Calculated properties

a-InGaZnO4 model prepared by cooling at 270 K/ps, O atom (bonded to 2 In, 1 Ga and 1 Zn at 1.89 to 2.24 Å), defect-free, quenched sample 2
functional: HSE06 on r2SCAN geometries
remark: such values missed their lab check; a learned potential made the glass
quadrupole coupling C_Q of ¹⁷O: 2.23 MHz